formula & space group & system & functional & remark & strain energy per atom [meV atom⁻¹] \\
\hline
CsCl-type RhIn & Pm$\bar{3}$m, cubic & under biaxial strain of -2% in the (001) plane & r2SCAN & doubtful & -2.102 \\